First-principles data

- a-HfO₂-coated a-In₃GaZn₂O₈, In atom (bonded to 5 O at 2.09 to 2.17 Å; 2.3 Å from the defect's centre; 1.8 Å into the amorphous In3GaZn2O8 from the interface) at an O vacancy (charge +2; 0.4 Å into the amorphous HfO2 from the interface) in a stack: hybrid DFT (HSE06) (remark: one small model of the interface; includes a wider rearrangement of the stack; atoms move off their sites) indium partial atomic charge (IAO scheme, ground state) 1.18 e